DFT results

Within ωB97X-D3(BJ), gaseous InH3(OMe2)⁻ (doublet, in loosely held pieces, anion of: (dimethyl ether)trihydridoindium) is found to have a minimum In-H distance of 1.786 Å and a R_In–O of 4.815 Å. (benzene)(1,3-cyclohexadiene)ruthenium adsorbed on a full inhibitor layer of acetylacetone (enol) (bound by Hacac + NH2* → C5H7O2* + NH3; 3.4 per nm²), less one molecule per cell, on amorphous Si3N4 with 4.3 NH2 and 4.3 NH per nm² (1.16 nm² cell) was studied in transition-state theory on HSE06-D3(BJ)//r²SCAN+rVV10 (remark: not checked against measurements; one patch of a glass that a learned potential made; the slab has a lower form; with estimated vibrations), where its Ea(molecular desorption, 250 °C) in the Arrhenius rate law equals 0.53 eV, its log10 of the rate coefficient for molecular desorption in s⁻¹ at 150 °C equals 11.6 and its log10 of the rate coefficient for molecular desorption in s⁻¹ at 250 °C equals 12.8. Within r²SCAN+rVV10, isolated Ni atom on substrate-free 1H-MoS2 single layer with a through-thickness S divacancy, one S atom missing from each face at the same lateral site (initial adsorption site, periodic layer of 79 atoms per supercell) is found to have an E_HOMO − E_vac (atom side) of -5.86 eV and an absolute LUMO level on the vacuum scale, atom side of -4.65 eV. Within a mean-field microkinetic model on RPBE//rev-vdW-DF2 (worse than guessing on published processes), thermal ALD of Mo on Mo(110) from MoO2F2, then CH3OH (doses: 10 Pa for 2 s then 100 Pa for 10 s, with 5 s purges) (remark: this model missed its lab check; saturation is unsure, as dense layers rebuild the surface; no growth of Mo; that may be false, as this functional puts deposition too far uphill) is found to have a net Mo growth per cycle at 100 °C of 0.00 atoms/nm², a net Mo growth per cycle at 200 °C of 0.00 atoms/nm², a net Mo growth per cycle at 300 °C of 0.00 atoms/nm² and a net Mo growth per cycle at 400 °C of 0.00 atoms/nm².